DFT results

According to HSE06 (partly with r2SCAN force constants) + T-matrix and Boltzmann transport, a Ti(Al) center in AlN (neutral, 1 unpaired electron, 1e20 defects/cm³, 300 K, relaxation-time approximation) (remark: the same calculation in r2SCAN missed its lab check; leaves out scattering by the defect's spin or reorientation) has a ν at 50% cumulative κ_L of 4.1 THz and a phonon MFP at 50% thermal conductivity accumulation of 130 nm.
At the PBEsol (partly with r2SCAN force constants) + T-matrix and Boltzmann transport level, an O(Ge) center in zincblende GeSi (ordered model, charge -1, 1 unpaired electron, O relaxed off the site, like an interstitial beside a vacancy, no free-carrier scattering, 1e20 defects/cm³, 300 K, relaxation-time approximation) (remark: the same calculation in r2SCAN missed its lab check on dopants that give free carriers; leaves out scattering by the defect's spin or reorientation; from a small supercell, whose images affect the defect strongly; the real, disordered material conducts heat much less well; rough, as an atom is too loosely held to be harmonic; the force constants are rough) shows a ν at 50% cumulative κ_L of 1.0 THz and a phonon MFP at 50% thermal conductivity accumulation of 700 nm.
At the HSE06 (partly with r2SCAN force constants) + T-matrix and Boltzmann transport level, Be on Ga's site in ZnInGaO4 (R3m) (ordered model, charge +1, no free-carrier scattering, 1e20 defects/cm³, 300 K, relaxation-time approximation) (remark: the same calculation in r2SCAN missed its lab check on dopants that give free carriers; the defect's scattering is probably a little low; the real, disordered material conducts heat much less well) shows a ν at 50% cumulative κ_L of 1.3 THz and a phonon MFP at 50% thermal conductivity accumulation of 250 nm.
According to r2SCAN + T-matrix and Boltzmann transport, Ce on Ga's site in wurtzite GaN (P63mc) (charge +1, no free-carrier scattering, 1e20 defects/cm³, 300 K, relaxation-time approximation) (remark: this method missed its lab check on dopants that give free carriers; the defect's scattering is probably a little low) has a ν at 50% cumulative κ_L of 4.0 THz and a phonon MFP at 50% thermal conductivity accumulation of 150 nm.